Computed values

single Zr atom on free-standing graphene with a C monovacancy whose 3 edge atoms are substituted by N
functional: HSE06+rVV10 on r2SCAN+rVV10 geometries
remark: not checked against measurements; leaving the opening costs more
out-of-plane migration barrier through the layer from the landing site: 2.21 eV

one Cd atom on free-standing monolayer 1H-WSe2 with one Se vacancy in the upper face
functional: HSE06+rVV10 on r2SCAN+rVV10 geometries
remark: not checked against measurements
energy barrier for penetration through the sheet from above, measured from the landing site: 5.39 eV
permeation barrier through the sheet from the lower side, relative to the adsorption site where the atom lands: 4.96 eV